Computed values

Compound, Case, Method, "r(Br-Si) at the TS, bond formed [Å]", "r(B-F) at the TS, bond formed [Å]", "Boron-bromine distance in the transition-state geometry, for the bond that breaks [Å]", "Fluorine-silicon distance in the transition-state geometry, for the bond that breaks [Å]", Lower bound on the imaginary-mode wavenumber of the transition state [cm⁻¹]
α-cristobalite SiO₂(101) with an F coverage of 4.9 nm⁻², "ligand transfer F* + BBr3 → Br* + BFBr2, which hands Br to a top Si atom (originally bonded to 3 O and 1 F), cell area 1.63 nm²", r²SCAN+rVV10, 2.48, 1.50, 2.14, 1.90, 87